{"compound": "free-standing (110)-cut membrane of rutile-structured TiO2 (P42/mnm) comprising 4 cationic layers", "system": "2×1 supercell, 2 × (NH substituted for O) per 38 Å² cell on each surface", "method": "r2SCAN+rVV10", "remark": "not checked against measurements", "surface energy σ (mean of both faces, relative to the crystal and free NH3 and H2O at 0 K) [J/m²]": 1.70, "ΔE per O → NH substitution vs. the bare slab (NH3 in, H2O out, negative if favorable) [eV]": 1.033}